Task: estimate the PBEsol result for polar orthorhombic (Pca21) Hf<sub>0.5</sub>Zr<sub>0.5</sub>O<sub>2</sub> with Ca on 3.12% of the cation sites and compensating vacancies on 1.56% of the O sites (ε = -2% (biaxial), (001) film, Zr<sub>16</sub>Hf<sub>15</sub>CaO<sub>63</sub> SQS supercell, uniform P reversal, spacer and polar layers trading places) (remark: the same calculation in r2SCAN+rVV10 missed its lab check; real films switch at far lower fields).
Answer: ideal coercive field from the steepest point of the switching energy profile, forward 10.3 MV/cm and intrinsic switching field from the maximum slope of the energy path, backward 9.6 MV/cm

Q: What does RPBE//rev-vdW-DF2 give for the loss of H from cyclo[CH<sub>2</sub>CHCHCHCHCH](a) to yield C<sub>6</sub>H<sub>6</sub>(a) + H(a) on Co(0001)?
A: The forward activation barrier from the adsorbed reactant is 0.55 eV.

Q: What does PBEsol on HSE06 geometries give for a vacancy on the Zn sublattice (V<sub>Zn</sub>) in monoclinic IGZO (InGaZnO<sub>4</sub>) [P2/m] (Ga and Zn ordered in rows, charge -1, spin 1/2, about Cs symmetry, nucleus: O with 2 Ga at 1.84 Å and 1 Zn at 2.16 Å, 3.06 Å from the atom with the most spin) (remark: this charge is never the stable one)?
A: The isotropic hyperfine parameter a for ¹⁷O is -4.28 MHz, the b(¹⁷O) in A∥ = a + 2b is -14.5 MHz, the nuclear quadrupole coupling constant of ¹⁷O is -4.08 MHz and the Voronoi spin population of the atom is 0.092 electrons.

Q: What does TASK on r²SCAN geometries give for As-substituted 4H-SiC (P63mc, 2.78% of C atoms replaced, dopant density 1.3×10²¹ cm⁻³) (neutral dopant in a periodic supercell, hexagonal site with 4 Si neighbors, undoped r2SCAN lattice parameters, 3m site symmetry, without SOC) (remark: not checked against measurements; another form is close in energy, and other methods may prefer it)?
A: The electron–dopant scattering potential (rms matrix element × cell volume) for states 0.79 Å⁻¹ apart and 0.40 eV from the band edge is 82 eV Å³.